Computed values

Within DFT-PBEsol, the band of the antisymmetric deformation of SiH3 bonded to Si (2 modes per cell) at the reacting site after the step SiH4(g) → SiH3* + H* (at two neighbouring top atoms (bare Si and bare Si)) on otherwise H-covered Si(111) (1.2 nm² cell) (remark: not checked against measurements; the product may have lower forms) is found to have an IR band intensity per simulation cell (electric field along the surface normal) of 0.0 km/mol.
Within r²SCAN+rVV10, the band of the bend of CH bonded to two C (mixed with the motion of the slab's own bonds; the 7th highest in wavenumber of 7 such; one mode per cell) at the reacting site after the step O-H* + SiPh(OMe)3 → O-SiPh(OMe)2* + MeOH on (101)-oriented alpha-cristobalite SiO2 with 4.9 Q3 Si-OH surface sites per nm² (supercell cross-section 1.6 nm²) (remark: not checked against measurements; the product may have lower forms; less sure, as it couples to atoms that were held) is found to have an IR band intensity per simulation cell (electric field along the surface normal) of 0.9 km/mol.